Computed values

## InNa₂Pt [P6₃/mmc]
r2SCAN results
formation enthalpy: -0.4 eV per atom

## Bi₂S₃Sb [P3̄m1]
vdW-DF-cx results
formation enthalpy: -0.3 eV per atom

## Co₂FeNi₃ [Cmmm]
r2SCAN results
formation enthalpy: -0.1 eV per atom

## Al₂C₂Sm [P6₃/mmc]
r2SCAN results
formation enthalpy: -0.4 eV per atom

## FeN [Fm-3m]
r2SCAN results
formation enthalpy: 0.1 eV per atom

## Sr3Ca3HfSn5O18 [P21/m]
HSE06 results
formation enthalpy: -2.4 eV per atom

## H₂MgTe₂ [P3̄m1]
r²SCAN+rVV10 results
formation enthalpy: -0.2 eV per atom

## AgO [C2/m]
r2SCAN results
formation enthalpy: -0.1 eV per atom
measured: AgO (P21/c): formation enthalpy = -12.15 kJ/mol (298 K)

## N₂NbSc [P6₃/mmc]
r2SCAN results
formation enthalpy: -1.9 eV per atom

## BiNaSeTe [F4̄3m]
r²SCAN+rVV10 results
formation enthalpy: -0.7 eV per atom

## AgLaMn₂O₉Sr₃ [P321]
r2SCAN results
formation enthalpy: -2.6 eV per atom

## Ge₁₃Se₃ [Cmcm]
HSE06 results
formation enthalpy: -0.1 eV per atom

## AsEr₃SSe [Imm2]
r²SCAN+rVV10 results
formation enthalpy: -2.1 eV per atom

## Sr2GaIrAsO3 [P4/nmm]
PBEsol results
formation enthalpy: -1.9 eV per atom

## Na₃O₄Ta [P2/c]
r²SCAN+rVV10 results
formation enthalpy: -2.5 eV per atom

## AgAuIn₂S₄ [I4̄]
r2SCAN results
formation enthalpy: -0.5 eV per atom

## LiNi₆O₇ [R3̄]
r2SCAN results
formation enthalpy: -1.3 eV per atom

## Be₁₃LiLuPt₃ [Imm2]
r2SCAN results
formation enthalpy: -0.5 eV per atom

## B₃BeCsO₆ [Pna2₁]
r2SCAN results
formation enthalpy: -2.6 eV per atom

## Er₃Li₈Na₃O₁₀ [C2/c]
r2SCAN results
formation enthalpy: -2.5 eV per atom

## GaSb
HSE06 results
formation enthalpy: -0.3 eV per atom
measured: formation enthalpy = -43.9 kJ/mol (zincblende, 300 K)

## Mg₄N₄Si [P2₁/m]
r2SCAN results
formation enthalpy: -1.0 eV per atom

## BaInN₅P₂ [P2₁2₁2₁]
r²SCAN+rVV10 results
formation enthalpy: -0.9 eV per atom

## DyLaO₅S₂Ti₂ [C2/m]
r2SCAN results
formation enthalpy: -3.2 eV per atom